Calculated properties

A neutral vacant Sb site (VSb) (3-fold site) in Sr2Mg2Sb3 (P-1) (28 atoms per supercell, pure elements as reference) was studied in PET-OMat-S (machine-learned potential), where its formation energy E_f equals 2.5 eV. Ta3Ni (Pm-3n) was studied in DFT-PBEsol, where its near-Fermi-level density of states (DOS, window half-width ≈ 0.4 eV) equals 0.993 states/eV per atom. Neutral B at an interstitial site (B_{i}) in La2RuSi (R3m) (28 atoms per supercell, pure elements as reference) was studied in SG4 (remark: doubtful: it includes the strain energy of another functional's geometry), where its formation energy E_f equals 0.8 eV. A neutral vacant Ga site (VGa) (5-fold site) in Sr2AgGa3Ge4 (P-4m2) (30-atom simulation cell) was studied in DFT-r2SCAN, where its near-Fermi-level density of states (DOS, window half-width ≈ 0.4 eV) equals 0.331 states/eV per atom. Within HISS, a (11-20) slab of HgSnBi2 (thickness ≈ 9 Å, indexed as {110} in the underlying cubic cell, Zn substituted for the outermost Hg) is found to have a computed bandgap energy of 0.0 eV. The (11-20) facet of KAsSeO6 (P312) (7.3 Å thick) was studied in DFT-r2SCAN, where its E_vac − E_CBM equals 4.9 eV. Ti2MoGe2 (P4/mbm) was studied in DFT-r2SCAN, where its unit-cell parameter a equals 6.638 Å, its unit-cell edge length c equals 3.532 Å, its volumetric mass density equals 7.191 g/cm^3, its average nearest-neighbor distance ⟨dNN⟩ equals 2.536 Å and its separation of the closest pair of atoms equals 2.489 Å. BaCa2Mg (P4/mmm) was studied in DFT-PBEsol, where its E_form equals 0.0 eV per atom.